Boltzmann equation in the hybrid HSE06 predicts that YMoO3 (Pnma) (remark: without scattering by spins) has a highest-to-lowest directional ratio of lattice thermal conductivity κl at 300 K obtained by solving the BTE with HSE06 of 1.50, a HSE06 Boltzmann-transport lattice thermal conductivity κl along the poorest-conducting direction at 300 K of 2.08 W m⁻¹ K⁻¹ and a direction-averaged lattice thermal conductivity κ_lat at 300 K from the HSE06 phonon BTE of 2.46 W m⁻¹ K⁻¹.
r²SCAN+D4, from the Fermi surface predicts that ZrSiTe (P4/nmm) has a directionally averaged Drude plasma energy of 3.50 eV.
DFT-r2SCAN gives CuAsSe (Pmn21) a computed band gap Eg of 0.00 eV.
r²SCAN+rVV10 gives BaAu2S2 (I41/amd) a lattice thermal conductivity along the a axis at 300 K from the Boltzmann transport equation with r2SCAN of 1.78 W m⁻¹ K⁻¹, a phonon thermal conductivity along b at 300 K from r²SCAN Boltzmann transport calculations of 1.78 W m⁻¹ K⁻¹, a c-axis phonon thermal conductivity κph at T = 300 K (Boltzmann transport equation, r²SCAN meta-GGA) of 0.93 W m⁻¹ K⁻¹, a MFP below which phonons contribute 50% of κ_lat at 300 K (r²SCAN, BTE) of 9.0 nm, a r2SCAN-BTE orientationally averaged lattice thermal conductivity at 300 K in the isotopically pure limit of 1.50 W m⁻¹ K⁻¹ and a four-phonon scattering rate of heat-carrying phonons normalized to their total rate at 300 K (Boltzmann equation, r2SCAN functional) of 21.4 %.